According to r²SCAN+rVV10 shifted to the HSE06 gap, Cs₃RbK₄Br₈ [R-3m] has a direct optical absorption onset E_onset at 1 μm⁻¹ of 5.56 eV, a calculated absorption edge offset above E_g of 0.03 eV, a direct optical absorption onset E_onset at 10 μm⁻¹ of 6.37 eV, a coefficient of direct absorption for 589 nm light of 0.00 per μm and an ideal solar cell efficiency for a 0.5 μm thick absorber with direct absorption only of 0.0 %.

At the r²SCAN shifted to the HSE06 gap with spin–orbit coupling level, PbCd2Cl6 [P-31m] shows a direct optical absorption onset E_onset at 1 μm⁻¹ of 3.91 eV, a calculated absorption edge offset above E_g of 0.02 eV, a direct optical absorption onset E_onset at 10 μm⁻¹ of 4.18 eV, a coefficient of direct absorption for 589 nm light of 0.00 per μm and an ideal solar cell efficiency for a 0.5 μm thick absorber with direct absorption only of 0.1 %.

According to r²SCAN+rVV10 shifted to the HSE06 gap, FrAgPS₃ [C2/m] has a direct optical absorption onset E_onset at 1 μm⁻¹ of 3.28 eV, a calculated absorption edge offset above E_g of 0.20 eV, a direct optical absorption onset E_onset at 10 μm⁻¹ of 4.27 eV, a coefficient of direct absorption for 589 nm light of 0.00 per μm and an ideal solar cell efficiency for a 0.5 μm thick absorber with direct absorption only of 2.1 %.

At the r²SCAN shifted to the HSE06 gap level, Ca2MgMoO6 [C2/m] shows a direct optical absorption onset E_onset at 1 μm⁻¹ of 4.02 eV, a calculated absorption edge offset above E_g of 0.31 eV, a direct optical absorption onset E_onset at 10 μm⁻¹ of 4.21 eV, a coefficient of direct absorption for 589 nm light of 0.00 per μm and an ideal solar cell efficiency for a 0.5 μm thick absorber with direct absorption only of 0.1 %.